Simulation summary

We ran PBEsol on Ce$_{3}$InC (#166) and found that its density of states within about 0.4 eV of the Fermi level is 3.002 states/eV per atom, its spin polarisation near the Fermi level is 32.15 % and its largest spin moment on one atom is 0.384 μB.

We ran r2SCAN on Mn replacing Pt (site 2 of 2) in CoPt$_{3}$Ni$_{4}$ (#123) (with 8.33% manganese) and found that its density of states within about 0.4 eV of the Fermi level is 0.929 states/eV per atom, its spin polarisation near the Fermi level is -61.00 % and its largest spin moment on one atom is 3.986 μB.

When Nb$_{4}$Ga$_{2}$BC (#162) is calculated with revTPSS, the density of states within about 0.4 eV of the Fermi level is 0.368 states/eV per atom.

We ran WC on V$_{4}$W$_{5}$ (#139) and found that its density of states within about 0.4 eV of the Fermi level is 0.818 states/eV per atom.

We ran PBEsol on a neutral Rh vacancy defect in Rh$_{2}$Pd$_{7}$ (#162) (27-site supercell) and found that its density of states within about 0.4 eV of the Fermi level is 1.704 states/eV per atom.

We ran r2SCAN on Y$_{3}$Ag$_{2}$PdSi$_{2}$Ge (#38) and found that its density of states within about 0.4 eV of the Fermi level is 0.362 states/eV per atom and its energy of mixing from Y3Ag3Si2Ge and Y3Pd3Si2Ge in the P-62m structure is 2.945 meV/atom.

We ran LDA on a neutral Ir vacancy defect in NbFeIrAl (#216) (32-site supercell) and found that its density of states within about 0.4 eV of the Fermi level is 0.631 states/eV per atom, its spin polarisation near the Fermi level is 42.49 %, its net spin moment of the cell is 4.521 μB and its largest spin moment on one atom is 1.218 μB.

We ran PBEsol on tetragonal CeCo2B2C (I4/mmm, No. 139) and found that its density of states within about 0.4 eV of the Fermi level is 0.821 states/eV per atom.

When Ta4VGe3 (C2/c) is calculated with HSE12, the density of states within about 0.4 eV of the Fermi level is 0.339 states/eV per atom.

When In3BiTe4 (I4/mmm) is calculated with r2SCAN+SOC, the density of states within about 0.4 eV of the Fermi level is 0.444 states/eV per atom.

In experiments on Fe3Sn (P63/mmc), the ordered moment is 2.27 μB (D0_19, for Fe, 77 K). When Fe$_{3}$Sn (#194) is calculated with PBEsol, the density of states within about 0.4 eV of the Fermi level is 0.769 states/eV per atom, the spin polarisation near the Fermi level is -24.56 % and the largest spin moment on one atom is 2.213 μB.

When a neutral Ru vacancy defect in RuIn$_{2}$ (#123) (24-site supercell) is calculated with r2SCAN, the density of states within about 0.4 eV of the Fermi level is 0.455 states/eV per atom.

When a neutral C vacancy defect in Si$_{3}$CSn$_{2}$ (#8) (36-site supercell) is calculated with HISS, the density of states within about 0.4 eV of the Fermi level is 0.089 states/eV per atom.

We ran r2SCAN on S replacing O in Ba$_{2}$ScZrO$_{6}$ (#225) (substitution level 1/18) and found that its density of states within about 0.4 eV of the Fermi level is 0.639 states/eV per atom.

When MnAu$_{6}$Cd$_{2}$ (#12) is calculated with PBEsol (remark: not the ground state), the density of states within about 0.4 eV of the Fermi level is 0.295 states/eV per atom, the spin polarisation near the Fermi level is -4.41 % and the largest spin moment on one atom is 4.043 μB.

We ran HSE06 on Ta substituting for Zr in CaZr2Pd9 (P4/mmm) (1 in 4) and found that its density of states within about 0.4 eV of the Fermi level is 0.174 states/eV per atom.

When alpha-Ta is calculated with r2SCAN, the density of states within about 0.4 eV of the Fermi level is 1.287 states/eV per atom.

We ran optB88-vdW on BaSbAs (#156) and found that its density of states within about 0.4 eV of the Fermi level is 0.294 states/eV per atom.

We ran PBEsol on Ti$_{3}$NbN (#221) and found that its density of states within about 0.4 eV of the Fermi level is 0.682 states/eV per atom.

When Ag substituting for Rh in RhCu2In (P4/mmm) (1 in 8) is calculated with LDA, the density of states within about 0.4 eV of the Fermi level is 0.300 states/eV per atom.

We ran HSE06 on S replacing Te (site 1 of 2) in Y$_{4}$SnPTe$_{2}$ (#10) (substitution level 1/8) and found that its density of states within about 0.4 eV of the Fermi level is 0.251 states/eV per atom.

When Ru$_{4}$NiAl$_{5}$ (#12) is calculated with r2SCAN, the density of states within about 0.4 eV of the Fermi level is 0.515 states/eV per atom.

We ran vdW-DF-cx on Ag substituting for Pd (site 3 of 4) in Pd20Te7 (R-3) (1 in 20) and found that its density of states within about 0.4 eV of the Fermi level is 0.447 states/eV per atom.

We ran r2SCAN+SOC on Sn replacing In (next to 2 Sb and 4 Se) in In$_{2}$SbSe (#123) (substitution level 1/16) and found that its density of states within about 0.4 eV of the Fermi level is 0.307 states/eV per atom.